- Al₂O₃/In₀.₅Ga₀.₅As(001) stack (cation-terminated substrate), O atom (bonded to 2 Al at 1.71 to 2.11 Å and 1 Ga at 1.88 Å; 1.4 Å from the defect's centre; 0.8 Å into the amorphous Al2O3 from the interface) at an O vacancy (charge 0; at the interface) in a stack: HSE06 hybrid DFT (remark: one small model of the interface; the alloy is an ordered stand-in; includes a wider rearrangement of the stack; its carriers may lie in a trap of the stack's own; atoms move off their sites) net charge on O from ground-state IAO population analysis -0.86 e